Simulation summary

[transition-state theory on r²SCAN+rVV10 with PBEsol's prefactor] isolated Au adatom on Ti(0001) under 1.5% biaxial compressive strain (remark: not checked against measurements; only a scale, as the barrier is under 3 kT): surface-diffusion hop rate per path, lowest-barrier direction, 25 °C = 8.7e+10 s⁻¹, surface-diffusion hop rate per path, lowest-barrier direction, 100 °C = 1.6e+11 s⁻¹, surface-diffusion hop rate per path, lowest-barrier direction, 250 °C = 3e+11 s⁻¹, surface-diffusion hop rate per path, lowest-barrier direction, 400 °C = 4.4e+11 s⁻¹
[DFT-r2SCAN] CoSi₂ (Fm3̄m), vacancy-mediated migration of Pt, initial configuration Pt on Si site plus V(Si), ground-state pair has Pt shifted to the Co site (remark: a structure wasn't relaxed in its final electronic state): Q_Bader(Pt), lowest-energy state = -1.51 e, m_Pt, lowest-energy state = 0 μ_B, relaxation volume in the lowest-energy state = -5.3 Å³, d_min(Pt-Si) in the lowest-energy configuration = 2.41 Å, d_min(Pt-Co) in the lowest-energy configuration = 2.57 Å